Computed values

DFT-r2SCAN run on Cu (Fm-3m), Al-C pair (Al on Cu's site and interstitial C), 108-site supercell, 3.20 Å apart, sharing 3 host neighbours, C beside 6 Cu finished: shortest carbon-copper distance = 1.90 Å